Simulation summary

[DFT-r2SCAN] potassium disilicate (space group Pccn): magnetization M = 0.00 Bohr magnetons per atom
[rev-vdW-DF2] AlTe2 (space group P-3m1): magnetization M = 0.00 Bohr magnetons per atom
[DFT-r2SCAN] SrCaCo2Si2 (space group Pmma): magnetization M = 0.00 Bohr magnetons per atom
[r2SCAN+rVV10] BiScSnO6 (space group P2/c): magnetization M = 0.00 Bohr magnetons per atom